bare Ir(111), surface Ir atom (bonded to 9 Ir, and to Al of the adsorbate; level with the adsorbate-free surface's top heavy atom) beside intact adsorbed Al(NMe2)3, coverage 0.98 per nm²
functional: r2SCAN on r2SCAN+rVV10 geometries
initial-state Bader charge of Ir (no core hole): -0.57 e
final-state partial charge on Ir from Bader analysis, including the charge of the core hole: -0.67 e

Ag (space group Fm-3m), Ir on Ag's site
functional: DFT-r2SCAN
q_Bader(Ir): -0.45 e
local magnetic moment on Ir: 0 μB
d_min(Ir-Ag): 2.86 Å